{"compound": "HfCp(NMe2)3 adsorbed on bare Cu(111)", "system": "associative (non-dissociative) adsorption at 0.67 nm⁻²", "method": "rev-vdW-DF2", "remark": "the same calculation in r2SCAN+rVV10 missed its lab check", "adsorption energy (negative if bound) [eV]": -0.99}
{"compound": "MoBr4 adsorbed on Mo(110) precovered with 8.0 N per nm²", "system": "1.12 nm² cell", "method": "rev-vdW-DF2", "remark": "this method missed its lab check on clean surfaces; the layer rearranges into a higher form than its reference, and a lower one may exist; an adsorbed state may be short-lived; it may split as it lands", "adsorption energy (negative if bound) [eV]": -3.57, "change in adsorption energy from the clean surface (positive if weaker) [eV]": 2.81}